Within GGA-PBEsol, a nanosheet of BiSb₃Te₃Se₃ is found to have an E_mix (reference: BiSb₃Te₆ and BiSb₃Se₆ sheets of the same type) of 11.83 meV atom⁻¹.
A nanosheet of BiSb₃TeSe₅ was studied in GGA-PBEsol, where its E_mix (reference: BiSb₃Te₆ and BiSb₃Se₆ sheets of the same type) equals 18.75 meV atom⁻¹.
Within GGA-PBE, a nanosheet of BiSb₃Te₂Se₄ (remark: doubtful: it includes the strain energy of another functional's geometry) is found to have an E_mix (reference: BiSb₃Te₆ and BiSb₃Se₆ sheets of the same type) of 15.17 meV atom⁻¹.